{"formula": "amorphous-phase GeSe2", "case": "reaction Se-Se + HCl → Se-Cl + H-Se of one molecule with one Se-Se bond, mean of representative bonds, n = 3", "xc": "PBE0-D3(BJ) on r2SCAN+rVV10 geometries", "remark": "the same calculation in r2SCAN+rVV10 missed its lab check on reaction energies; a learned potential made the glass; many such bonds gave no path; at some sites the attacked bond doesn't fully break", "ΔEr with respect to the isolated gas molecule and the empty glass host (exothermic if < 0) [eV]": 0.52}
{"formula": "H loss from adsorbed AlH(CH3)2 to give Al(CH3)2* and H* on the Al/Rh termination of RhAl(110) after preadsorption of 7.9 CH3/nm²", "case": "slab cell with a surface area of 1.01 nm²", "xc": "RPBE//rev-vdW-DF2", "remark": "this method puts whole depositions too far uphill", "ΔEr (each adsorbed species calculated separately) [eV]": 0.64}
{"formula": "Al(CH3)3(a) → Al(CH3)2(a) + CH3(a) on Al-terminated Al3Ta(110) with 3.6 adsorbed N(CH3)2 per nm²", "case": "slab cell with a surface area of 1.4 nm²", "xc": "RPBE//rev-vdW-DF2", "remark": "this method puts whole depositions too far uphill; it may split as it lands; the layer rearranges into a higher form than its reference, and a lower one may exist", "ΔEr (each adsorbed species calculated separately) [eV]": 0.49}
{"formula": "LiF (100)", "case": "ligand transfer F* + Htfac → tfac* + HF (tfac = trifluoroacetylacetonate), which hands tfac to a top Li atom (originally bonded to 5 F), 1.18 nm² slab cell", "xc": "r2SCAN+rVV10", "remark": "not checked against measurements; the ligand ends on another atom", "reaction energy ΔE = E(separated products) − E(separated reactants) [eV]": 0.89}
{"formula": "the reaction CCHCHCC* → CHCHC* + C2* on Sc/Si-terminated ScSi(010) (axes c < a < b)", "xc": "optB88-vdW//rev-vdW-DF2", "remark": "not checked against measurements", "ΔEr (each adsorbed species calculated separately) [eV]": -0.23}
{"formula": "amorphous SiO2 with 4.1 OH per nm²", "case": "reaction O-H* + O-BF2* → (O)2BF* + HF (later ligand exchange; following O-H* + BF3 → O-BF2* + HF; the grafted B is bonded to one O and one OH of the surface), 1.45 nm² cell", "xc": "HSE06-D3(BJ)//r2SCAN+rVV10 with a ωB97M-V cluster correction", "remark": "not checked against measurements; one patch of a glass that a learned potential made", "reaction energy to the separated products [eV]": 0.79, "ΔE to the adsorbed products (before desorption) [eV]": 0.47, "energy cost of releasing the product molecule from the surface into the gas phase [eV]": 0.32}
{"formula": "cyclo[CH(SiI)CHCHCHCH]* → cyclo[CH(Si)CHCHCHCH]* + I* on the Si/Ti-terminated C54-TiSi2(131) surface (axes a < b < c)", "xc": "optB88-vdW//rev-vdW-DF2", "remark": "not checked against measurements", "ΔEr (each adsorbed species calculated separately) [eV]": -0.88}
{"formula": "Ta(NH)I3_ad + H_ad → Ta(NH)I2_ad + HI_ad on TaN(10-11) (ε phase, N-terminated)", "xc": "optB88-vdW//rev-vdW-DF2", "remark": "this method puts whole depositions too far uphill; a pose with a barely broken bond is lower", "ΔEr (each adsorbed species calculated separately) [eV]": 0.66}
{"formula": "ligand-elimination step Rh(CH2CHCH2)* + O* → Rh* + CH2CH(CH2)O* on Rh(100)", "xc": "rev-vdW-DF2", "remark": "this method puts whole depositions too far uphill", "ΔEr (each adsorbed species calculated separately) [eV]": 0.53}
{"formula": "the reaction BF3* → BF2* + F* on Pt(111)", "xc": "rev-vdW-DF2", "remark": "not checked against measurements", "ΔEr (each adsorbed species calculated separately) [eV]": 1.27}
{"formula": "SiF4* dissociation to SiF3* + F* over Si-precovered, Si-terminated tetragonal WSi2(112) (14.5 adatoms/nm²)", "case": "slab cell with a surface area of 1.24 nm²", "xc": "r2SCAN+rVV10//rev-vdW-DF2", "remark": "not checked against measurements; an adsorbed state may be short-lived; the surface itself rearranges; the search may have missed a lower arrangement of the layer", "ΔEr (each adsorbed species calculated separately) [eV]": -1.05}
{"formula": "GaN(0001), with three F for every four top Ga atoms", "case": "ligand transfer F* + SiHCl(CH3)2 → Cl* + SiHF(CH3)2, which hands Cl to a top Ga atom (originally bonded to 3 N and 3 F), 1.40 nm² cell", "xc": "ωB97M-V//r2SCAN+rVV10", "remark": "not checked against measurements; other bonds change too; the polar slab has an unscreened field", "ΔEr from the lowest-energy bound state found to the separated products [eV]": 1.45}
{"formula": "Cl-terminated Si(100)-(2×1) (one Cl per dimer atom)", "case": "etch step (*Si)2(*SiCl)CCl → the surface without it + CCl2(g) (CCl2 leaving, with its neighbour's Cl; C in place of the reacting Si atom), A_cell = 1.18 nm²", "xc": "HSE06-D3(BJ)//r2SCAN+rVV10", "remark": "r2SCAN+rVV10 missed its lab check on desorption; for the first to leave a perfect terrace; other bonds change too", "reaction energy to separated products [eV]": 7.45}
{"formula": "Ge(110) surface with each topmost Ge atom bonded to one H atom", "case": "etch step (*Ge)(*GeH)GeBr2 → the surface without it + GeBr2(g) (GeBr2 leaving; once the site has reacted with 1 HBr), A_cell = 1.36 nm²", "xc": "HSE06-D3(BJ)//r2SCAN+rVV10 with a ωB97M-V cluster correction", "remark": "r2SCAN+rVV10 missed its lab check on desorption", "reaction energy to separated products [eV]": 0.77, "energy required to desorb the volatile reaction product [eV]": 0.67}
{"formula": "the reaction Hacac* → acac* + H* on Al/Ru-terminated RuAl(110)", "case": "Hacac: acetylacetone (enol), acac: acetylacetonate", "xc": "RPBE//rev-vdW-DF2", "remark": "not checked against measurements", "ΔEr (each adsorbed species calculated separately) [eV]": -0.75}
{"formula": "the reaction CuCl* → Cu* + Cl* on Al-terminated θ-CuAl2(001) precovered with 5.5 Cu per nm²", "case": "1.46 nm² cell", "xc": "rev-vdW-DF2", "remark": "this method puts whole depositions too far uphill; an adsorbed state may be short-lived; the surface itself rearranges; the layer has a lower arrangement that the search missed", "ΔEr (each adsorbed species calculated separately) [eV]": -0.41}